First-principles data

[PBEsol+D3(BJ)] Na9NTe3 (Pm-3m): conduction-band effective mass = 0.16 mₑ
[DFT-HSE06] ordered Mg0.25Cd0.75Te (I-42m), +1.5% biaxial strain in the (110) plane: conduction-band effective mass = 0.12 mₑ
[DFT-r2SCAN] Yb2CN2Cl2 (C2/m): conduction-band effective mass = 1.03 mₑ
[DFT-r2SCAN] AuHg2InS4 (Pmn21): conduction-band effective mass = 0.31 mₑ
[LDA+U] Na2HfF6 (P-31m): conduction-band effective mass = 0.56 mₑ
[DFT-PBEsol] cubic double perovskite BYNO, +1% uniaxial strain along [111], other dimensions held (remark: doubtful): conduction-band effective mass = 0.67 mₑ
[optB86b-vdW] C4H5BrAtN3 (P-1) (remark: doubtful): conduction-band effective mass = 5.26 mₑ
[DFT (LDA)] AgSc4AlSe8 (P-42m): conduction-band effective mass = 2.41 mₑ